Simulation summary

We ran RPBE//r2SCAN+rVV10 on the reaction O-WF5* + BH3 → O-WHF4* + BH2F (ligand swap with a co-reactant; following O-H* + WF6 → O-WF5* + HF; the grafted W is bonded to one O of the surface) on hydroxylated α-cristobalite SiO2(101) with 4.9 single silanols per nm² (A = 1.63 nm² per surface cell) (remark: not checked against measurements; a higher saddle may lie on the way; a lower path may exist) and found that its Ea from the adsorbed state is 1.14 eV, its transition-state energy relative to the separated reactants is 0.67 eV, its reverse activation energy from an intermediate is 0.38 eV and its maximum uphill energy along the full pathway through desorption, from any state to any later one is 1.14 eV.

We ran RPBE//r2SCAN+rVV10 on the etch step (*Ge)2(*GeH)GeCl + Cl(g) → (*Ge)2GeCl2 + *GeH• (Cl• breaking the Ge-Ge dimer bond) on Ge(100)-(2×1), with one H on each dimer atom (1.28 nm² cell) (remark: r2SCAN+rVV10 missed its lab check on barriers; a barrierless path may exist; a lower path may exist; its electronic state is in doubt; semilocal DFT tends to lower or remove radicals' barriers; the etchant has already bound at the start; the saddle may be that of another motion) and found that its activation barrier from an intermediate is 0.24 eV and its overall activation barrier (maximum energy increase from any state to a subsequent one) is 0.24 eV.